Calculated properties

Calculations on an F atom (bonded to Al of the surface) of reacted CF2 (split into CF (on Al and N) and F (on Al)) on bare AlN (10$\bar{1}$0) substrate (coverage 1.08 × 10¹⁴ cm⁻²) with r2SCAN+rVV10 (remark: other products may be lower) yield a F–Al(surf) bond length of 1.66 Å and a perpendicular height above the outermost heavy atom of the adsorbate-free substrate of 1.7 Å.
Calculations on an F atom (bonded to Al of the surface; accepting an H bond from O) of reacted HF (split into F (on Al) and H (on O)) on bare a-Al$_{2}$O$_{3}$ surface (coverage 0.90 × 10¹⁴ cm⁻²) with r2SCAN+rVV10 (remark: one small patch, and a learned potential made the glass; other products may be lower) yield a F–Al(surf) bond length of 1.68 Å, a d(H···A) of the H-bond accepted from O of 1.69 Å and a perpendicular height above the outermost heavy atom of the adsorbate-free substrate of 0.7 Å.
Calculations on an F atom (bonded to Al) of gaseous fluorodimethylaluminium (AlMe2F) (isolated molecule) with r2SCAN+rVV10 yield a F–Al bond length of 1.66 Å.
With r2SCAN+rVV10, we obtain for an F atom (bonded to Al of the surface) of reacted SF4 (split into FS (on Ru), F (on Al) and 2 × F (on Al and Ru)) on bare RuAl (110) substrate (coverage 1.00 × 10¹⁴ cm⁻²) (remark: other products may be lower) a F–Al(surf) bond length of 1.75 Å and a perpendicular height above the outermost heavy atom of the adsorbate-free substrate of 1.5 Å.
With r2SCAN+rVV10, we obtain for an F atom (bonded to Al of the surface) of reacted WF6 (split into F5W (on Al) and F (on Al)) on bare Al(111) surface (coverage 0.91 × 10¹⁴ cm⁻²) (remark: other products may be lower) a F–Al(surf) bond length of 1.68 Å and a perpendicular height above the outermost heavy atom of the adsorbate-free substrate of 2.0 Å.